First-principles data

[r²SCAN ΔSCF on r²SCAN+rVV10 geometries] gaseous silicon tetrafluoride (SiF4), Si atom (bonded to 4 F), in the isolated-molecule limit: Si 2p3/2 binding energy (referenced to the vacuum level, calibrated to one measured line) = 111.87 eV, Si 2p3/2 core-level shift with respect to Si bound to 4 H atoms in gaseous SiH₄ = 4.77 eV, ΔBE_initial(Si 2p3/2) vs. Si bonded to 4 H in SiH₄(g) = 3.60 eV, final-state component ΔE_final of the Si 2p3/2 shift from Si bonded to 4 H in SiH₄ gas = 1.17 eV
[HSE06 ΔSCF on r²SCAN+rVV10 geometries] α-quartz SiO2(0001) with 9.7 F per nm², surface Si atom (bonded to 2 F and 2 O; 1.3 Å below the surface's top heavy atom; one of 7 alike) (remark: its lab check passed, but had no case like this): Si 2p3/2 binding energy (referenced to the vacuum level, calibrated to one measured line) = 110.45 eV, Si 2p3/2 BE shift from the substrate signal = 0.69 eV
[r²SCAN ΔSCF on r²SCAN+rVV10 geometries] pristine p(2×2)-reconstructed Si(100) with buckled dimers, surface Si atom (bonded to 2 Si, and to F and N of the adsorbate; 0.4 Å below the adsorbate-free surface's top heavy atom) beside reacted NF3 (split into N (on Si) and 3 × F (on Si)), areal coverage of 0.85 per square nanometer (remark: other products may be lower): Si 2p3/2 core-electron binding energy (CEBE) from the adsorbate-free substrate's vacuum level on a scale anchored to one measured line = 105.87 eV, Si 2p3/2 BE shift from the substrate signal = 1.63 eV, initial-state Si 2p3/2 chemical shift referenced to the substrate signal = 0.99 eV, final-state contribution to the Si 2p3/2 core-level shift relative to the substrate peak = 0.64 eV
[PBEsol ΔSCF on r²SCAN+rVV10 geometries] bare NiSi (010) substrate (Pnma axes, b < a, c), Si atom (in ClH2Si; bonded to 2 H and Cl, and to Si of the surface) of reacted SiH2Cl2 (split into ClH2Si (on Ni and Si) and Cl (on Si)), areal coverage of 0.89 per square nanometer (remark: its lab check passed, but had no case like this; the thin slab distorts; the surface is metastable, as it has a lower form; other products may be lower): Si 2p3/2 core-electron binding energy (CEBE) from EF on a scale anchored to one measured line = 100.66 eV, Si 2p3/2 BE shift from the substrate signal = 0.90 eV
[HSE06 ΔSCF on r²SCAN+rVV10 geometries] adsorbate-free β-Si₃N₄(0001), surface Si atom (bonded to 3 N, and to Cl of the adsorbate; 0.2 Å below the adsorbate-free surface's top heavy atom) beside reacted HCl (split into Cl (on Si) and H (on N)), areal coverage of 0.67 per square nanometer (remark: its lab check passed, but had no case like this; the surface is metastable, as it has a lower form; other products may be lower): Si 2p3/2 core-electron binding energy (CEBE) from the adsorbate-free substrate's vacuum level on a scale anchored to one measured line = 107.71 eV, Si 2p3/2 BE shift from the substrate signal = 0.90 eV
[RPBE ΔSCF on r²SCAN+rVV10 geometries] bare RuAl(110) surface, Si atom (bonded to 4 I, and to Al of the surface) of intact adsorbed SiI4, areal coverage of 1.00 per square nanometer (remark: its lab check passed, but had no case like this; at best metastable, as a reacted form is lower): Si 2p3/2 core-electron binding energy (CEBE) from EF on a scale anchored to one measured line = 100.40 eV
[PBEsol ΔSCF on r²SCAN+rVV10 geometries] bare AlN(101̄0) surface, Si atom (bonded to H and 3 N) of intact adsorbed SiH(NMe2)3, areal coverage of 1.08 per square nanometer (remark: its lab check passed, but had no case like this; at best metastable, as a reacted form is lower): Si 2p3/2 core-electron binding energy (CEBE) from the adsorbate-free substrate's vacuum level on a scale anchored to one measured line = 107.43 eV
[r²SCAN ΔSCF on r²SCAN+rVV10 geometries] bare NiAl(110), Si atom (in CH3Cl2Si; bonded to C and 2 Cl, and to Ni of the surface) of reacted SiMeCl3 (split into CH3Cl2Si (on Ni) and Cl (on Al and Ni)), coverage 1.08 per nm² (remark: its lab check passed, but had no case like this; other products may be lower): Si 2p3/2 core-electron binding energy (CEBE) from EF on a scale anchored to one measured line = 101.07 eV
[r²SCAN ΔSCF on r²SCAN+rVV10 geometries] bare Ge(100), with buckled dimers (p(2×2)), Si atom (in H2ISi; bonded to 2 H and I, and to Ge of the surface) of reacted SiH2I2 (split into H2ISi (on Ge) and I (on Ge)), coverage 0.78 per nm² (remark: its lab check passed, but had no case like this; other products may be lower; less sure, as electrons probably drifted into a level that the hole pulls down): Si 2p3/2 core-electron binding energy (CEBE) from the adsorbate-free substrate's vacuum level on a scale anchored to one measured line = 105.61 eV
[RPBE ΔSCF on r²SCAN+rVV10 geometries] adsorbate-free (111) surface of CoSi₂ with Si/Co/Si as its top three atomic layers, surface Si atom (bonded to 3 Co, and to C of the adsorbate; 0.2 Å above the adsorbate-free surface's top heavy atom) beside intact adsorbed CF, areal coverage of 0.91 per square nanometer (remark: its lab check passed, but had no case like this; at best metastable, as a reacted form is lower; a bond of the surface opens): Si 2p3/2 core-electron binding energy (CEBE) from EF on a scale anchored to one measured line = 99.19 eV, Si 2p3/2 BE shift from the substrate signal = -0.30 eV
[HSE06 ΔSCF on r²SCAN+rVV10 geometries] hydroxylated monoclinic ZrO2(-111), with 4.5 bridging OH per nm², Si atom (bonded to N and 3 C; one of 2 alike) of intact adsorbed SiMe3(NHSiMe3), coverage 0.75 per nm² (remark: its lab check passed, but had no case like this; a bond of the surface opens): Si 2p3/2 core-electron binding energy (CEBE) from the adsorbate-free substrate's vacuum level on a scale anchored to one measured line = 105.64 eV
[RPBE ΔSCF on r²SCAN+rVV10 geometries] bare C54-TiSi2(001), surface Si atom (bonded to 2 Si and 4 Ti, and to C of the adsorbate; 0.2 Å above the adsorbate-free surface's top heavy atom) beside reacted InMe3 (split into C2H6In (on Si and Ti) and CH3 (on Si)), coverage 0.64 per nm² (remark: its lab check passed, but had no case like this; the thin slab distorts; the surface is metastable, as it has a lower form; other products may be lower): Si 2p3/2 core-electron binding energy (CEBE) from EF on a scale anchored to one measured line = 99.42 eV, Si 2p3/2 BE shift from the substrate signal = 0.34 eV